Simulation summary

compound & symmetry & method & result \\
\hline
Cu₂La & I4₁/amd & r²SCAN & width of hyperbolic range 0.00 eV; mean interband ε2 from 800 to 2500 nm 43 \\
W₄YO₁₂ & Fmmm & r2SCAN+U & states at the Fermi level per eV per atom of its element (Y 4d) 0.004; states at the Fermi level per eV per atom of its element (W 5d) 0.38; states at the Fermi level per eV per atom of its element (O 2p) 0.024 \\